When MnScN2 (P21/c) is calculated with DFT-r2SCAN, the volume is 10.5 Å³/atom.

When Fe1 Mg1 O2 (Fddd) is calculated with r2SCAN+U, the density is 4.77 g/cm³ and the energy above competing phases is 19 meV/atom.

When Ba1 Bi1 Cu1 F7 (P21/c) is calculated with DFT-r2SCAN, the volume is 14.2 Å³/atom.

We ran r2SCAN+rVV10 on Ge1 Li1 Se1 (C2/c) and found that its shear modulus is 21 GPa and its Young's modulus is 53 GPa.

When Al1 Ge1 Mg1 N3 (P61) is calculated with DFT-r2SCAN, the formation energy is -1.01 eV/atom.

When B1 Ge1 Mn1 O5 (Cmme) is calculated with r2SCAN+U, the formation energy is -2.05 eV/atom.

We ran DFT-r2SCAN on Bi4 O7 (P-1) and found that its net magnetic moment is 0.00 μB/atom.

We ran DFT-r2SCAN on Ga1 Mn1 (I41/amd) and found that its volume is 14.1 Å³/atom.